Computed values

* OsAl (Pm-3m), Ar bound to the Os vacancy, Ar coordinated by 8 Al and 6 Os: r²SCAN (remark: not checked against measurements; the small cell strains the interstitial, raising its energy) binding energy E_b between the vacancy and the Ar interstitial (zero-point vibrations omitted, positive if binding is favourable) 6.56 eV, vacancy trapping energy of interstitial argon with zero-point correction (positive when trapping is favorable) 6.58 eV